Relaxed structures from a DFT study of Mg on Zr's site next to Y on Zr's site in ZrO2 (P21/c)

They can include metastable forms, forms that only their symmetry keeps from distorting, and reference structures, such as a clean host or a free molecule. Many lattices were held, and may come from another functional. Learned potentials proposed many of the starting structures, and made any amorphous part.

A supercell with the defect (1 Mg, 96 O, 1 Y and 46 Zr atoms, net moment 1 μB), relaxed in HSE06:
144
Lattice="-4.2917 -10.4497 -5.2508 4.2917 -10.4497 5.2508 -11.1685 5.2249 5.2802" pbc="T T T"
Zr -3.396 -10.213 -3.742
O -4.962 -9.13 -2.731
O -4.498 -11.81 -2.469
O -4.504 -6.595 -2.503
O -2.605 -14.77 -1.832
O -7.772 -9.57 -1.834
O -2.628 -9.539 -1.848
O -2.658 -4.332 -1.835
Zr -6.06 -10.664 -1.52
Zr -6.098 -5.499 -1.535
Zr -3.813 -13.296 -1.072
Zr -8.981 -8.077 -1.082
Zr -3.816 -8.062 -1.089
O -2.085 -17.383 -0.78
O -7.255 -12.161 -0.793
O -2.165 -12.137 -0.775
O -12.472 -6.899 -0.758
O -7.29 -6.939 -0.752
O -2.123 -6.923 -0.774
O -0.267 -9.132 -0.166
O -0.145 -19.549 -0.054
O -5.39 -14.416 -0.112
O -0.209 -14.399 -0.117
O -10.55 -9.169 -0.09
O -5.391 -9.186 -0.116
O -10.521 -3.953 -0.107
O -5.413 -3.991 -0.112
O -0.269 -3.937 -0.119
O -4.944 -11.722 0.144
O -10.105 -6.503 0.141
O -4.937 -6.497 0.131
O 0.091 -1.286 0.13
O -3.012 -3.415 0.676
O -3.059 -13.987 0.796
O -8.19 -8.763 0.782
O -3.066 -8.723 0.811
O -13.291 -3.537 0.814
O -8.185 -3.539 0.801
Zr -1.319 -18.083 1.096
Zr -6.502 -12.845 1.116
Zr -1.385 -12.843 1.092
Zr -11.672 -7.61 1.126
Zr -6.492 -7.62 1.12
Zr -1.328 -7.626 1.111
Zr -11.628 -2.391 1.135
Zr -6.505 -2.39 1.132
Zr -1.256 -2.448 1.21
Zr -4.265 -15.477 1.537
Zr 0.924 -15.464 1.519
Zr -4.259 -10.233 1.53
Y 0.863 -10.242 1.543
Zr -4.209 -4.989 1.525
Zr 0.941 -5.026 1.525
Zr -4.234 0.205 1.529
Zr -9.406 -10.21 1.562
Zr -9.406 -5.011 1.551
O -2.574 -11.343 1.834
O -2.517 -6.097 1.828
O -2.504 -0.912 1.762
O -2.558 -16.599 1.854
O -7.703 -11.354 1.874
O -7.735 -6.206 1.936
O -12.868 -6.135 1.874
O -7.686 -0.898 1.863
O -0.702 -14.388 2.496
O -5.815 -14.334 2.514
O -10.965 -9.082 2.54
O -5.813 -9.09 2.522
O -10.945 -3.892 2.52
O -5.791 -3.885 2.507
O -0.637 -3.892 2.528
O -5.81 1.343 2.527
O -0.737 -9.083 2.556
O -5.34 -6.542 2.742
O -5.364 -17.023 2.773
O -0.34 -11.878 2.781
O -5.369 -11.792 2.769
O -10.489 -11.746 2.794
O -10.514 -6.551 2.773
O -0.182 -6.568 2.754
O -10.51 -1.342 2.783
O -5.358 -1.34 2.762
O -8.612 -14.757 3.425
O -3.485 -14.783 3.425
O -3.508 -9.573 3.439
O -8.587 -9.462 3.424
O -8.594 -4.287 3.397
O -3.436 -4.293 3.375
O -8.636 0.937 3.442
O 1.724 -9.585 3.48
O 2.285 -12.276 3.612
Zr -6.932 -15.896 3.746
Zr -6.927 -10.671 3.739
Zr -1.795 -10.661 3.746
Zr -1.744 -5.473 3.743
Zr -12.065 -10.667 3.769
Zr -12.091 -5.44 3.754
Zr -6.92 -5.432 3.751
Zr -12.087 -0.234 3.768
Zr -6.924 -0.202 3.759
Zr 0.293 -13.368 4.102
Zr 0.542 -8.137 4.146
Zr -4.648 -8.046 4.143
Zr -9.812 -13.264 4.184
Zr -4.675 -13.292 4.165
Zr -9.847 -8.025 4.207
Zr -9.806 -2.839 4.187
Zr -4.664 -2.83 4.161
Zr -9.895 2.448 4.161
O -2.971 -12.172 4.492
O -8.115 -12.126 4.507
O -2.956 -6.947 4.454
O -8.114 -1.673 4.474
O -8.222 -6.734 4.747
O -6.224 -3.961 5.136
O -6.241 -9.16 5.159
O -1.082 -9.215 5.167
O -5.752 -6.509 5.342
O -0.616 -11.761 5.379
O -10.923 -11.695 5.41
O -5.774 -11.708 5.4
O -11.019 -6.558 5.353
O -0.65 -6.501 5.396
O -10.938 -1.256 5.405
O -5.769 -1.257 5.393
O -9.006 -8.781 6.046
O -3.913 -8.736 6.05
O -8.981 -3.502 6.012
O -3.897 -3.52 6.035
O 1.244 -8.73 6.074
O -9.101 1.735 6.057
Zr -7.212 -7.703 6.339
Zr -2.19 -7.626 6.372
Zr -7.336 -2.386 6.372
Zr -5.081 -10.242 6.822
Zr -5.116 -5.004 6.811
O -8.554 -11.364 7.137
O -3.4 -6.136 7.105
O -8.529 -0.884 7.113
O -8.889 -6.793 7.596
O -6.671 -9.132 7.796
O -6.623 -3.826 7.769
O -6.28 -6.547 7.918
Mg -7.601 -5.149 9.07
